{"compound": "OH⁻-mediated Sn–O bond scission in the SnO model cluster Sn(OH)-OSnOH in water", "system": "3 additional explicit water molecules, 1 M etchant, hydrolysis", "method": "r2SCAN-D4/SMD//B3LYP-D4", "remark": "this method missed its lab check; rough, as its top isn't a saddle; the metal has fewer neighbors than in many solids, so may react far more easily than its film; the metal may hold too few waters; ωB97M-V's barriers on metals are below measured ones; forms with a further bridge, which can be much lower, were left out", "Gibbs energy barrier at 25 °C (largest rise from the reactants or any minimum reached first) [kJ/mol]": 29.8, "log10 of the Eyring rate per bond in s⁻¹ (25 °C, 1 mol/L of etchant)": 7.6}
{"compound": "Si cluster model (ten-atom cage, H-capped as for a (100) face), edge SiH-H, Si-H bond cleavage by HF2⁻ in water", "system": "3 additional explicit water molecules, 1 M etchant, associative mechanism", "method": "LC-ωPBE-D3(BJ)/SMD//B3LYP-D4", "remark": "this method missed its lab check", "Gibbs energy barrier at 25 °C (largest rise from the reactants or any minimum reached first) [kJ/mol]": 86.7, "log10 of the Eyring rate per bond in s⁻¹ (25 °C, 1 mol/L of etchant)": -2.4}
{"compound": "Ti-O bond scission by aqueous OH⁻ in Ti(OSiH3)2(OH)-OSiH3 (a model cluster for Ti silicate)", "system": "3 additional explicit water molecules, 1 M etchant, hydrolysis", "method": "ωB97M-V/SMD//B3LYP-D4", "remark": "this method missed its lab check; the metal has fewer neighbors than in many solids, so may react far more easily than its film; the metal may hold too few waters; ωB97M-V's barriers on metals are below measured ones; forms with a further bridge, which can be much lower, were left out", "Gibbs energy barrier at 25 °C (largest rise from the reactants or any minimum reached first) [kJ/mol]": 30.0, "log10 of the Eyring rate per bond in s⁻¹ (25 °C, 1 mol/L of etchant)": 7.5}
{"compound": "OH⁻-mediated In–P bond scission in the InP model cluster In(OH)2(H2O)-PH2 in water", "system": "3 additional explicit water molecules, 1 M etchant, hydrolysis", "method": "ωB97M-V/C-PCM//B3LYP-D4", "remark": "this method missed its lab check; the metal has fewer neighbors than in many solids, so may react far more easily than its film; the metal may hold too few waters; ωB97M-V's barriers on metals are below measured ones", "Gibbs energy barrier at 25 °C (largest rise from the reactants or any minimum reached first) [kJ/mol]": 108.3, "log10 of the Eyring rate per bond in s⁻¹ (25 °C, 1 mol/L of etchant)": -6.2}
{"compound": "the aqueous cleavage of the Si-O bond of Si(C2H5)(CH3)2-OSiH3 (a cluster model of a silylated oxide or low-k film) by HF with H3O⁺", "system": "3 further explicit waters, etchant at 1 mol/L, its parts already together, direct path with no adduct", "method": "LC-ωPBE-D3(BJ)/SMD//B3LYP-D4", "remark": "this method missed its lab check", "Gibbs energy barrier at 25 °C (largest rise from the reactants or any minimum reached first) [kJ/mol]": 84.2, "log10 of the Eyring rate per bond in s⁻¹ (25 °C, 1 mol/L of preassociated etchant)": -2.0}
{"compound": "aqueous reaction Y(OH)2(H2O)-OSi(OH)3 + F⁻ (Y–O cleavage, Y silicate cluster model)", "system": "with 3 more explicit water molecules and 1 mol dm⁻³ etchant, entering group attaches to the metal first, not the most favourable route found", "method": "ωB97M-V/C-PCM//B3LYP-D4", "remark": "this method missed its lab check; the vibrations don't confirm a saddle; the metal has fewer neighbors than in many solids, so may react far more easily than its film; the metal may hold too few waters; ωB97M-V's barriers on metals are below measured ones; forms with a further bridge, which can be much lower, were left out", "Gibbs energy barrier at 25 °C (largest rise from the reactants or any minimum reached first) [kJ/mol]": 36.6}
{"compound": "the aqueous cleavage of the Si-N bond of Si(OH)3-NHSiH3 (a cluster model of silicon nitride) by HF", "system": "no further explicit waters, etchant at 1 mol/L, associative path", "method": "DLPNO-CCSD(T)/CBS//B3LYP-D4 plus ωB97M-V/SMD solvation", "remark": "this method missed its lab check; ωB97M-V's Si-N barriers are far below those from measured etch rates", "Gibbs energy barrier at 25 °C (largest rise from the reactants or any minimum reached first) [kJ/mol]": 60.3, "log10 of the Eyring rate per bond in s⁻¹ (25 °C, 1 mol/L of etchant)": 2.2}
{"compound": "the aqueous cleavage of the Zr-O bond of Zr(OH)3-OZr(OH)3 (a cluster model of ZrO2) by HF", "system": "2 further explicit waters, etchant at 1 mol/L, an alternative to the lowest path found, a path on which the metal first binds the new group", "method": "ωB97M-V/SMD//B3LYP-D4", "remark": "this method missed its lab check; the metal has fewer neighbors than in many solids, so may react far more easily than its film; the metal may hold too few waters; ωB97M-V's barriers on metals are below measured ones; forms with a further bridge, which can be much lower, were left out", "Gibbs energy barrier at 25 °C (largest rise from the reactants or any minimum reached first) [kJ/mol]": 51.8}
{"compound": "the aqueous cleavage of the Al-P bond of Al(OH)2(H2O)-PH2 (a cluster model of AlP) by HCl", "system": "3 further explicit waters, etchant at 1 mol/L, its parts already together, an alternative to the lowest path found, a path on which the metal first binds the new group", "method": "ωB97M-V/C-PCM//B3LYP-D4", "remark": "this method missed its lab check; the metal has fewer neighbors than in many solids, so may react far more easily than its film; the metal may hold too few waters; ωB97M-V's barriers on metals are below measured ones", "Gibbs energy barrier at 25 °C (largest rise from the reactants or any minimum reached first) [kJ/mol]": 49.3}
{"compound": "H2O2/HF oxidation of the Ge-H bond in the SiGe cluster model GeH2(SiH3)-H, in water", "system": "one-step oxidation by 1 molar preassociated etchant with 3 added explicit waters", "method": "ωB97M-V/SMD//B3LYP-D4", "remark": "this method missed its lab check; B3LYP-D4 and ωB97M-V disagree, so the saddle may be misplaced; probably too high, as this functional overestimates saddles with a long O-O bond; ωB97M-V's barriers for Ge and SiGe are far above those from measured etch rates", "Gibbs energy barrier at 25 °C (largest rise from the reactants or any minimum reached first) [kJ/mol]": 152.7, "log10 of the Eyring rate per bond in s⁻¹ (25 °C, 1 mol/L of preassociated etchant)": -14.0}
{"compound": "the aqueous cleavage of the Si-C bond of Si(OH)2F-CH2SiH3 (a cluster model of SiC or SiCO) by NH2O⁻", "system": "3 further explicit waters, etchant at 1 mol/L, a second alternative to the lowest path found, direct path with no adduct", "method": "ωB97M-V/SMD//B3LYP-D4", "remark": "this method missed its lab check", "Gibbs energy barrier at 25 °C (largest rise from the reactants or any minimum reached first) [kJ/mol]": 146.8}
{"compound": "the aqueous cleavage of the Si-N bond of Si(CH3)2(NH2)-NHSiH3 (a cluster model of SiCN) by H3PO4 with H3O⁺", "system": "3 further explicit waters, etchant at 1 mol/L, its parts already together, an alternative to the lowest path found, associative path", "method": "LC-ωPBE-D3(BJ)/SMD//B3LYP-D4", "remark": "this method missed its lab check; rough, as a constrained structure stands in for a saddle; ωB97M-V's Si-N barriers are far below those from measured etch rates", "Gibbs energy barrier at 25 °C (largest rise from the reactants or any minimum reached first) [kJ/mol]": 34.5}
{"compound": "Si-N bond breaking in silicon oxynitride (modeled by the cluster Si(OSiH3)2(NH2)-NHSiH3) by H2O with assistance from NH3 in aqueous solution", "system": "plus 3 explicit H2O, etchant conc. 1 M, proceeding associatively on a path other than the lowest found", "method": "PBE0-D3(BJ)/SMD//B3LYP-D4", "remark": "this method missed its lab check; ωB97M-V's Si-N barriers are far below those from measured etch rates", "Gibbs energy barrier at 25 °C (largest rise from the reactants or any minimum reached first) [kJ/mol]": 52.9}
{"compound": "aqueous cleavage of the Si-H bond of SiF3-H by F⁻ with NH4⁺", "system": "explicit solvation by 3 extra waters, 1 molar etchant in preassociated form, associative channel", "method": "ωB97M-V/SMD//B3LYP-D4", "remark": "this method missed its lab check", "Gibbs energy barrier at 25 °C (largest rise from the reactants or any minimum reached first) [kJ/mol]": 67.7, "log10 of the Eyring rate per bond in s⁻¹ (25 °C, 1 mol/L of preassociated etchant)": 0.9}
{"compound": "the aqueous cleavage of the B-O bond of BF2-OSi(OH)3 (a cluster model of borosilicate glass) by F⁻", "system": "3 further explicit waters, etchant at 1 mol/L, associative path", "method": "r2SCAN-D4/SMD//B3LYP-D4", "remark": "this method missed its lab check; the vibrations don't confirm a saddle", "Gibbs energy barrier at 25 °C (largest rise from the reactants or any minimum reached first, even off the path) [kJ/mol]": 91.1, "log10 of the Eyring rate per bond in s⁻¹ (25 °C, 1 mol/L of etchant)": -3.2}
{"compound": "Si(OH)3–CH3 + F⁻(aq) (Si–C cleavage, low-k OSG cluster model)", "system": "2 additional explicit water molecules, 1 M etchant, associative mechanism", "method": "ωB97M-V/SMD//B3LYP-D4", "remark": "this method missed its lab check", "Gibbs energy barrier at 25 °C (largest rise from the reactants or any minimum reached first) [kJ/mol]": 144.7, "log10 of the Eyring rate per bond in s⁻¹ (25 °C, 1 mol/L of etchant)": -12.6, "log10 of the second-order Eyring rate constant per bond in L mol⁻¹ s⁻¹ (25 °C, dilute limit)": -12.6}
{"compound": "Si–O bond cleavage in Si(OSiH3)3-OH (a cluster model of SiO2) by aqueous F⁻ in the presence of NH4⁺", "system": "explicit solvation by 3 extra waters, 1 molar etchant in preassociated form, associative channel", "method": "ωB97M-V/C-PCM//B3LYP-D4", "remark": "this method missed its lab check", "Gibbs energy barrier at 25 °C (largest rise from the reactants or any minimum reached first) [kJ/mol]": 54.5, "log10 of the Eyring rate per bond in s⁻¹ (25 °C, 1 mol/L of preassociated etchant)": 3.2}
{"compound": "In–O bond cleavage in In(OH)F(H2O)-OIn(OH)2(H2O) (a cluster model of In2O3) by H2O2 in aqueous solution with the reagent's O–O bond left intact", "system": "3 additional explicit water molecules, 1 M etchant, pathway in which the metal first binds the incoming group", "method": "LC-ωPBE-D3(BJ)/SMD//B3LYP-D4", "remark": "this method missed its lab check; the metal has fewer neighbors than in many solids, so may react far more easily than its film; the metal may hold too few waters; ωB97M-V's barriers on metals are below measured ones; forms with a further bridge, which can be much lower, were left out", "Gibbs energy barrier at 25 °C (largest rise from the reactants or any minimum reached first, even off the path) [kJ/mol]": 43.0, "log10 of the Eyring rate per bond in s⁻¹ (25 °C, 1 mol/L of etchant)": 5.3}
{"compound": "the aqueous cleavage of the Ge-O bond of GeF3-OSi(OH)3 (a cluster model of a silicate of Ge) by HF with H3O⁺", "system": "3 further explicit waters, etchant at 1 mol/L, its parts already together, associative path", "method": "ωB97M-V/SMD//B3LYP-D4", "remark": "this method missed its lab check", "Gibbs energy barrier at 25 °C (largest rise from the reactants or any minimum reached first) [kJ/mol]": 38.1, "log10 of the Eyring rate per bond in s⁻¹ (25 °C, 1 mol/L of preassociated etchant)": 6.1}
{"compound": "the aqueous cleavage of the Ge-O bond of Ge(OH)2F-OSiH3 (a cluster model of SiGe's oxide) by H3PO4", "system": "3 further explicit waters, etchant at 1 mol/L, an alternative to the lowest path found, associative path", "method": "ωB97M-V/C-PCM//B3LYP-D4", "remark": "this method missed its lab check", "Gibbs energy barrier at 25 °C (largest rise from the reactants or any minimum reached first) [kJ/mol]": 72.5}
{"compound": "the aqueous cleavage of the Si-O bond of Si(NH2)2(OH)-OSiH3 (a cluster model of silicon oxynitride) by HF2⁻ with NH4⁺", "system": "3 further explicit waters, etchant at 1 mol/L, its parts already together, associative path", "method": "LC-ωPBE-D3(BJ)/SMD//B3LYP-D4", "remark": "this method missed its lab check; probably overstates the barrier, as another protonated group would leave first", "Gibbs energy barrier at 25 °C (largest rise from the reactants or any minimum reached first) [kJ/mol]": 92.6, "log10 of the Eyring rate per bond in s⁻¹ (25 °C, 1 mol/L of preassociated etchant)": -3.4}
{"compound": "the aqueous oxidation of the Si-H bond of Si(SiH3)(OH)2-H (a cluster model of silicon) by H2O2 with F⁻", "system": "3 further explicit waters, etchant at 1 mol/L, its parts already together, multistep oxidation", "method": "LC-ωPBE-D3(BJ)/SMD//B3LYP-D4", "remark": "this method missed its lab check", "Gibbs energy barrier at 25 °C (largest rise from the reactants or any minimum reached first) [kJ/mol]": 124.2, "log10 of the Eyring rate per bond in s⁻¹ (25 °C, 1 mol/L of preassociated etchant)": -9.0}
{"compound": "Si–N bond scission by aqueous HF/H3PO4 in the SiN_x model cluster Si(NHSiH3)2(NH2)-NHSiH3", "system": "explicit solvation by 3 extra waters, 1 molar etchant in preassociated form, associative channel", "method": "ωB97M-V/C-PCM//B3LYP-D4", "remark": "this method missed its lab check; ωB97M-V's Si-N barriers are far below those from measured etch rates", "Gibbs energy barrier at 25 °C (largest rise from the reactants or any minimum reached first) [kJ/mol]": 42.6, "log10 of the Eyring rate per bond in s⁻¹ (25 °C, 1 mol/L of preassociated etchant)": 5.3}
{"compound": "rupture of the Ga-N linkage in the Ga(NH2)2(NH3)-NHGa(NH2)2(NH3) cluster (a model of GaN) by H2O2 with its O-O bond intact, in water", "system": "3 additional explicit water molecules, 1 M etchant, pathway in which the metal first binds the incoming group", "method": "PBE0-D3(BJ)/SMD//B3LYP-D4", "remark": "this method missed its lab check; the metal has fewer neighbors than in many solids, so may react far more easily than its film; the metal may hold too few waters; ωB97M-V's barriers on metals are below measured ones; forms with a further bridge, which can be much lower, were left out", "Gibbs energy barrier at 25 °C (largest rise from the reactants or any minimum reached first) [kJ/mol]": 39.8, "log10 of the Eyring rate per bond in s⁻¹ (25 °C, 1 mol/L of etchant)": 5.8}
{"compound": "aqueous oxidation of the Si-Sb bond of SiH2(OH)-SbH2 (a cluster model of antimony-doped silicon) by H2O2 with NH3", "system": "3 extra explicit H2O, preassociated etchant at 1 mol/L, multistep oxidation", "method": "ωB97M-V/C-PCM//B3LYP-D4", "remark": "this method missed its lab check", "Gibbs energy barrier at 25 °C (largest rise from the reactants or any minimum reached first) [kJ/mol]": 58.6, "log10 of the Eyring rate per bond in s⁻¹ (25 °C, 1 mol/L of preassociated etchant)": 2.5}
{"compound": "Ge-O acid hydrolysis of Ge(OH)3-OH by H3O⁺(aq)", "system": "3 additional explicit water molecules, 1 M etchant, associative mechanism", "method": "r2SCAN-D4/SMD//B3LYP-D4", "remark": "this method missed its lab check; probably too high, as the hydronium must stay beside the bond", "Gibbs energy barrier at 25 °C (largest rise from the reactants or any minimum reached first) [kJ/mol]": 37.0, "log10 of the Eyring rate per bond in s⁻¹ (25 °C, 1 mol/L of etchant)": 6.3}
{"compound": "OH⁻-mediated Si–Si scission of Si(OH)3-Si(SiH3)2GeH3 (a cluster representing SiGe) in aqueous medium", "system": "3 additional explicit water molecules, 1 M etchant, associative mechanism", "method": "LC-ωPBE-D3(BJ)/SMD//B3LYP-D4", "remark": "this method missed its lab check", "Gibbs energy barrier at 25 °C (largest rise from the reactants or any minimum reached first) [kJ/mol]": 56.7, "log10 of the Eyring rate per bond in s⁻¹ (25 °C, 1 mol/L of etchant)": 2.9}
{"compound": "water-induced Ge–S bond scission in aqueous GeH2(OH)-SGeH3 (a molecular model of GeS2)", "system": "3 additional explicit water molecules, pure water, associative pathway, not the lowest one found", "method": "r2SCAN-D4/SMD//B3LYP-D4", "remark": "this method missed its lab check; rough, as a constrained structure stands in for a saddle", "Gibbs energy barrier at 25 °C (largest rise from the reactants or any minimum reached first) [kJ/mol]": 85.9}
{"compound": "scission of the boron–oxygen bond of B(OH)F-OSi(OH)3, a cluster model of borosilicate glass, by HF2⁻ accompanied by NH4⁺ in water", "system": "reactants plus 3 explicit H2O, preformed etchant complex conc. 1 M, associative mechanism, alt. to lowest path found", "method": "PBE0-D3(BJ)/SMD//B3LYP-D4", "remark": "this method missed its lab check", "Gibbs energy barrier at 25 °C (largest rise from the reactants or any minimum reached first) [kJ/mol]": 54.5}
{"compound": "reaction of HCl with ScCl2(H2O)–OSc(OH)2(H2O) (model compound for Sc2O3) that cleaves the Sc–O linkage in aqueous solution", "system": "explicit solvation by 3 extra waters, 1 molar etchant in preassociated form, bond from metal to entering group formed first", "method": "LC-ωPBE-D3(BJ)/SMD//B3LYP-D4", "remark": "this method missed its lab check; the metal has fewer neighbors than in many solids, so may react far more easily than its film; the metal may hold too few waters; ωB97M-V's barriers on metals are below measured ones; forms with a further bridge, which can be much lower, were left out", "Gibbs energy barrier at 25 °C (largest rise from the reactants or any minimum reached first) [kJ/mol]": 58.5, "log10 of the Eyring rate per bond in s⁻¹ (25 °C, 1 mol/L of preassociated etchant)": 2.5}
{"compound": "aqueous oxalic acid attack breaking the Ti-O bond of Ti(OH)3-OTi(OH)3 (TiO2 cluster model)", "system": "3 additional explicit water molecules, 1 M etchant, pathway in which the metal first binds the incoming group", "method": "LC-ωPBE-D3(BJ)/SMD//B3LYP-D4", "remark": "this method missed its lab check; the metal has fewer neighbors than in many solids, so may react far more easily than its film; the metal may hold too few waters; ωB97M-V's barriers on metals are below measured ones; forms with a further bridge, which can be much lower, were left out", "Gibbs energy barrier at 25 °C (largest rise from the reactants or any minimum reached first) [kJ/mol]": 50.0, "log10 of the Eyring rate per bond in s⁻¹ (25 °C, 1 mol/L of etchant)": 4.0}
{"compound": "reaction of H3O⁺(aq) with the SiO2 model cluster SiF3-OSiH3 that hydrolyzes the Si–O bond", "system": "4 additional explicit water molecules, 1 M etchant, associative mechanism", "method": "r2SCAN-D4/SMD//B3LYP-D4", "remark": "this method missed its lab check; probably too high, as the hydronium must stay beside the bond", "Gibbs energy barrier at 25 °C (largest rise from the reactants or any minimum reached first) [kJ/mol]": 45.5, "log10 of the Eyring rate per bond in s⁻¹ (25 °C, 1 mol/L of etchant)": 4.8}